Simulation summary

Q: What does r2SCAN+rVV10 give for SiCl4 adsorbed on a free monolayer of MoSe2 (coverage 0.66 per nm², intact)?
A: The energy cost of deforming the surface to its adsorbed geometry is 0.00 eV, the adsorbate strain energy (distortion/interaction analysis) is 0.00 eV, the adsorbate-surface interaction energy relative to the deformed fragments is -0.38 eV, the Ec^nl contribution to E_ads is -0.30 eV, the adsorption ΔZPE is 0.01 eV and the highest normal-mode wavenumber of the adsorbate in the harmonic approximation is 614 1/cm.

Q: What does r2SCAN+rVV10 give for HfCp2Me2 adsorbed on bare Cu(111) (adsorbed without dissociation, 1.14/nm²)?
A: The energy cost of deforming the surface to its adsorbed geometry is 0.03 eV, the adsorbate strain energy (distortion/interaction analysis) is 0.11 eV, the adsorbate-surface interaction energy relative to the deformed fragments is -1.01 eV and the Ec^nl contribution to E_ads is -0.63 eV.

Q: What does r2SCAN+rVV10 give for HfCp(NMe2)3 adsorbed on amorphous SiO2 with 2.1 OSiMe3 and 2.1 OH per nm² (adsorbed without dissociation, 0.69/nm²) (remark: one small patch, and a learned potential made the glass; the surface is metastable, as it has a lower form)?
A: The energy cost of deforming the surface to its adsorbed geometry is 0.06 eV, the adsorbate strain energy (distortion/interaction analysis) is 0.04 eV, the adsorbate-surface interaction energy relative to the deformed fragments is -0.90 eV and the Ec^nl contribution to E_ads is -0.62 eV.

Q: What does r2SCAN+rVV10 give for AlMe3 adsorbed on hydroxylated α-Al2O3(0001), with 5.1 terminal OH and 5.1 bridging OH per nm² (adsorbed without dissociation, 0.73/nm²)?
A: The energy cost of deforming the surface to its adsorbed geometry is 0.42 eV, the adsorbate strain energy (distortion/interaction analysis) is 0.33 eV, the adsorbate-surface interaction energy relative to the deformed fragments is -2.22 eV and the Ec^nl contribution to E_ads is -0.36 eV.

Task: estimate the r2SCAN+rVV10 result for imidazole adsorbed on amorphous HfO2 with 6.7 OH per nm² (adsorbed without dissociation, 0.84/nm²) (remark: one small patch, and a learned potential made the glass).
Answer: energy cost of deforming the surface to its adsorbed geometry 0.35 eV, adsorbate strain energy (distortion/interaction analysis) 0.04 eV, adsorbate-surface interaction energy relative to the deformed fragments -1.91 eV and Ec^nl contribution to E_ads -0.45 eV

Task: estimate the r2SCAN+rVV10 result for trimethyl(pyrrolidino)silane adsorbed on TiN(111), with a full layer of NH in the places of the next N (coverage 1.08 per nm², intact) (remark: an idealized termination).
Answer: energy cost of deforming the surface to its adsorbed geometry 0.03 eV, adsorbate strain energy (distortion/interaction analysis) 0.01 eV, adsorbate-surface interaction energy relative to the deformed fragments -0.78 eV and Ec^nl contribution to E_ads -0.58 eV

Task: estimate the r2SCAN+rVV10 result for MoF6 on amorphous Si3N4 (4.3 NH2 and 4.3 NH per nm²) (adsorbed without dissociation, 0.86/nm²) (remark: the gap nearly closes, so it's sensitive to the cell and method; one small patch, and a learned potential made the glass; the surface is metastable, as it has a lower form; at best metastable, as a reacted form is lower in r2SCAN+rVV10).
Answer: energy cost of deforming the surface to its adsorbed geometry 0.27 eV, adsorbate strain energy (distortion/interaction analysis) 1.06 eV, adsorbate-surface interaction energy relative to the deformed fragments -2.56 eV and Ec^nl contribution to E_ads -0.41 eV

Task: estimate the r2SCAN+rVV10 result for (benzene)(1,3-cyclohexadiene)ruthenium adsorbed on bare α-MoO3(010) (coverage 0.77 per nm², intact) (remark: the program warned about an electronic state; the gap nearly closes, so it's sensitive to the cell and method).
Answer: energy cost of deforming the surface to its adsorbed geometry 0.26 eV, adsorbate strain energy (distortion/interaction analysis) 0.54 eV, adsorbate-surface interaction energy relative to the deformed fragments -2.14 eV and Ec^nl contribution to E_ads -0.50 eV

Q: What does r2SCAN+rVV10 give for 4-hydroxypent-3-en-2-one (acetylacetone enol) adsorbed on the bare RuO2 (110) facet (adsorbed without dissociation, 0.85/nm²) (remark: the slab's magnetism is unchecked; the slab's magnetism is probably much exaggerated; at best metastable, as a reacted form is lower in r2SCAN+rVV10)?
A: The energy cost of deforming the surface to its adsorbed geometry is 2.03 eV, the adsorbate strain energy (distortion/interaction analysis) is 4.68 eV, the adsorbate-surface interaction energy relative to the deformed fragments is -8.93 eV and the Ec^nl contribution to E_ads is -0.61 eV.

Q: What does r2SCAN+rVV10 give for TiBr4 on the 2×1 reconstructed Si(100) surface terminated by one Cl per dimer atom (adsorbed without dissociation, 0.85/nm²)?
A: The energy cost of deforming the surface to its adsorbed geometry is 0.00 eV, the adsorbate strain energy (distortion/interaction analysis) is 0.00 eV, the adsorbate-surface interaction energy relative to the deformed fragments is -0.36 eV, the Ec^nl contribution to E_ads is -0.27 eV, the adsorption ΔZPE is 0.01 eV and the highest normal-mode wavenumber of the adsorbate in the harmonic approximation is 396 1/cm.

Q: What does r2SCAN+rVV10 give for EtOH adsorbed on bare θ-TaN(0001), ending in Ta (coverage 1.12 per nm², intact) (remark: the surface is metastable, as it has a lower form; at best metastable, as a reacted form is lower in r2SCAN+rVV10)?
A: The energy cost of deforming the surface to its adsorbed geometry is 0.12 eV, the adsorbate strain energy (distortion/interaction analysis) is 0.06 eV, the adsorbate-surface interaction energy relative to the deformed fragments is -1.38 eV and the Ec^nl contribution to E_ads is -0.29 eV.

Task: estimate the r2SCAN+rVV10 result for MoOCl4 on W(110) precovered with 0.5 ML O in threefold hollow sites, (2×1) cell (adsorbed without dissociation, 0.88/nm²) (remark: partly dissociated, with a bond stretched by over 18%; at best metastable, as a reacted form is lower in r2SCAN+rVV10; a bond of the surface opens).
Answer: energy cost of deforming the surface to its adsorbed geometry 1.22 eV, adsorbate strain energy (distortion/interaction analysis) 4.47 eV, adsorbate-surface interaction energy relative to the deformed fragments -8.62 eV, Ec^nl contribution to E_ads -0.94 eV, adsorption ΔZPE 0.02 eV and highest normal-mode wavenumber of the adsorbate in the harmonic approximation 523 1/cm

Q: What does r2SCAN+rVV10 give for AlCl3 adsorbed on the bare (100) facet of Ni (adsorbed without dissociation, 1.04/nm²) (remark: at best metastable, as a reacted form is lower in r2SCAN+rVV10)?
A: The energy cost of deforming the surface to its adsorbed geometry is 0.22 eV, the adsorbate strain energy (distortion/interaction analysis) is 1.81 eV, the adsorbate-surface interaction energy relative to the deformed fragments is -4.71 eV, the Ec^nl contribution to E_ads is -0.50 eV, the adsorption ΔZPE is 0.00 eV and the highest normal-mode wavenumber of the adsorbate in the harmonic approximation is 548 1/cm.

Q: What does r2SCAN+rVV10 give for BF3 adsorbed on the bare (0001) facet of Co (adsorbed without dissociation, 1.19/nm²)?
A: The energy cost of deforming the surface to its adsorbed geometry is 0.00 eV, the adsorbate strain energy (distortion/interaction analysis) is 0.01 eV, the adsorbate-surface interaction energy relative to the deformed fragments is -0.31 eV, the Ec^nl contribution to E_ads is -0.19 eV, the adsorption ΔZPE is 0.00 eV and the highest normal-mode wavenumber of the adsorbate in the harmonic approximation is 1420 1/cm.

Task: estimate the r2SCAN+rVV10 result for H2O adsorbed on bare In0.5Ga0.5As(110) (coverage 0.69 per nm², intact) (remark: the alloy is an ordered stand-in).
Answer: energy cost of deforming the surface to its adsorbed geometry 0.15 eV, adsorbate strain energy (distortion/interaction analysis) 0.01 eV, adsorbate-surface interaction energy relative to the deformed fragments -1.08 eV, Ec^nl contribution to E_ads -0.11 eV, adsorption ΔZPE 0.09 eV and highest normal-mode wavenumber of the adsorbate in the harmonic approximation 3643 1/cm

Task: estimate the r2SCAN+rVV10 result for EtNH2 adsorbed on bare Ru(0001) (adsorbed without dissociation, 0.99/nm²).
Answer: energy cost of deforming the surface to its adsorbed geometry 0.05 eV, adsorbate strain energy (distortion/interaction analysis) 0.02 eV, adsorbate-surface interaction energy relative to the deformed fragments -1.65 eV and Ec^nl contribution to E_ads -0.34 eV

Q: What does r2SCAN+rVV10 give for acetone adsorbed on bare β-Mo2N(001) (coverage 0.69 per nm², intact) (remark: the surface is metastable, as it has a lower form)?
A: The energy cost of deforming the surface to its adsorbed geometry is 0.36 eV, the adsorbate strain energy (distortion/interaction analysis) is 2.91 eV, the adsorbate-surface interaction energy relative to the deformed fragments is -5.13 eV and the Ec^nl contribution to E_ads is -0.47 eV.

Task: estimate the r2SCAN+rVV10 result for RuCp2 adsorbed on hydroxylated rutile SnO2(110), with 4.7 terminal OH and 4.7 bridging OH per nm² (adsorbed without dissociation, 0.78/nm²) (remark: the gap nearly closes, so it's sensitive to the cell and method).
Answer: energy cost of deforming the surface to its adsorbed geometry 0.02 eV, adsorbate strain energy (distortion/interaction analysis) 0.00 eV, adsorbate-surface interaction energy relative to the deformed fragments -0.69 eV and Ec^nl contribution to E_ads -0.49 eV

Q: What does r2SCAN+rVV10 give for SiCl4 adsorbed on fluorinated hexagonal La2O3(0001), with 15.0 F per nm² (coverage 0.83 per nm², intact) (remark: one of several forms of this termination; the surface is metastable, as it has a lower form)?
A: The energy cost of deforming the surface to its adsorbed geometry is 0.01 eV, the adsorbate strain energy (distortion/interaction analysis) is 0.02 eV, the adsorbate-surface interaction energy relative to the deformed fragments is -0.64 eV, the Ec^nl contribution to E_ads is -0.35 eV, the adsorption ΔZPE is 0.02 eV and the highest normal-mode wavenumber of the adsorbate in the harmonic approximation is 625 1/cm.

Task: estimate the r2SCAN+rVV10 result for tBuNH2 adsorbed on bare anatase TiO2(101) (adsorbed without dissociation, 0.86/nm²).
Answer: energy cost of deforming the surface to its adsorbed geometry 0.29 eV, adsorbate strain energy (distortion/interaction analysis) 0.03 eV, adsorbate-surface interaction energy relative to the deformed fragments -1.89 eV and Ec^nl contribution to E_ads -0.34 eV

Task: estimate the r2SCAN+rVV10 result for Ti(OiPr)4 adsorbed on bare bixbyite Y2O3(111) (adsorbed without dissociation, 0.52/nm²).
Answer: energy cost of deforming the surface to its adsorbed geometry 0.37 eV, adsorbate strain energy (distortion/interaction analysis) 1.16 eV, adsorbate-surface interaction energy relative to the deformed fragments -5.28 eV and Ec^nl contribution to E_ads -0.98 eV

Task: estimate the r2SCAN+rVV10 result for MeOH adsorbed on hydroxylated β-Ga2O3(010), with 5.8 terminal OH and 5.8 bridging OH per nm² (coverage 0.73 per nm², intact).
Answer: energy cost of deforming the surface to its adsorbed geometry 0.37 eV, adsorbate strain energy (distortion/interaction analysis) 0.02 eV, adsorbate-surface interaction energy relative to the deformed fragments -1.49 eV, Ec^nl contribution to E_ads -0.25 eV, adsorption ΔZPE 0.08 eV and highest normal-mode wavenumber of the adsorbate in the harmonic approximation 3530 1/cm

Q: What does r2SCAN+rVV10 give for MoCl5 adsorbed on the bare (111) facet of Rh (adsorbed without dissociation, 1.01/nm²) (remark: the clean slab may have lower forms)?
A: The energy cost of deforming the surface to its adsorbed geometry is 0.30 eV, the adsorbate strain energy (distortion/interaction analysis) is 2.47 eV, the adsorbate-surface interaction energy relative to the deformed fragments is -7.85 eV, the Ec^nl contribution to E_ads is -0.97 eV, the adsorption ΔZPE is 0.01 eV and the highest normal-mode wavenumber of the adsorbate in the harmonic approximation is 357 1/cm.

Q: What does r2SCAN+rVV10 give for O2 adsorbed on bare Ge(100), with buckled dimers (p(2×2)) (coverage 0.78 per nm², intact) (remark: at best metastable, as a reacted form is lower in r2SCAN+rVV10)?
A: The energy cost of deforming the surface to its adsorbed geometry is 0.51 eV, the adsorbate strain energy (distortion/interaction analysis) is 1.57 eV, the adsorbate-surface interaction energy relative to the deformed fragments is -3.76 eV, the Ec^nl contribution to E_ads is -0.12 eV, the adsorption ΔZPE is 0.05 eV and the highest normal-mode wavenumber of the adsorbate in the harmonic approximation is 844 1/cm.